DFT results

KMn2SbSe [I4mm, tetragonal] (transition: Néel) was studied in r2SCAN+rVV10 fit to orders, mean field, where its T_N^MF (total-energy mapping) equals 1274 K.